{"formula": "UGeS", "sg": "I4/mmm", "xc": "PBEsol", "remark": "without LO-TO splitting", "top zone-centre optical mode [cm^-1]": 306}
{"formula": "Rh1 Si2 Zn1", "sg": "P4/nmm", "xc": "HSE06", "remark": "without LO-TO splitting", "top zone-centre optical mode [cm^-1]": 459}
{"formula": "Ba3 Mn1 O4", "sg": "R-3c", "xc": "rigid-ion Morse (force field)", "remark": "doubtful: it relaxed to a cell whose proportions differ from the given one's by over 8%; without LO-TO splitting", "top zone-centre optical mode [cm^-1]": 547}
{"formula": "C14H4Br6N4", "sg": "P-1", "xc": "PET-MAD-S 1.6+D3(BJ) (machine-learned potential)", "remark": "without LO-TO splitting", "top zone-centre optical mode [cm^-1]": 3193}
{"formula": "Nb4Ga2GeC", "sg": "P-3m1", "xc": "SevenNet-l3i5 (machine-learned potential)", "remark": "doubtful: it relaxed to a cell whose proportions differ from the given one's by over 8%; without LO-TO splitting", "top zone-centre optical mode [cm^-1]": 532}
{"formula": "Ca1 S3 Sn2", "sg": "P-3m1", "xc": "WC", "remark": "without LO-TO splitting", "top zone-centre optical mode [cm^-1]": 259}
{"formula": "Co3Sn4", "sg": "R-3m", "xc": "SevenNet-l3i5 (machine-learned potential)", "remark": "without LO-TO splitting", "top zone-centre optical mode [cm^-1]": 142}
{"formula": "Sr2BiTaO6", "sg": "Amm2", "xc": "MACE-MPA-0+D3(BJ) (machine-learned potential)", "remark": "doubtful: it relaxed to a cell whose proportions differ from the given one's by over 8%; without LO-TO splitting", "top zone-centre optical mode [cm^-1]": 840}
{"formula": "OsO2F4", "sg": "P61", "case": "+1% biaxial strain in the (0001) plane", "xc": "r²SCAN+D3(BJ)", "remark": "without LO-TO splitting", "top zone-centre optical mode [cm^-1]": 1021}
{"formula": "Ag3 Ni2 Sc3", "sg": "P-62m", "xc": "PBEsol", "remark": "without LO-TO splitting", "top zone-centre optical mode [cm^-1]": 228}
{"formula": "Bi1 In1 S3", "sg": "R3m", "xc": "rVV10", "remark": "without LO-TO splitting", "top zone-centre optical mode [cm^-1]": 265}
{"formula": "F2 Ga1 O8 P2 Sr2", "sg": "P2_1/c", "xc": "r2SCAN", "remark": "doubtful: the cell may not be fully relaxed; without LO-TO splitting", "top zone-centre optical mode [cm^-1]": 1070}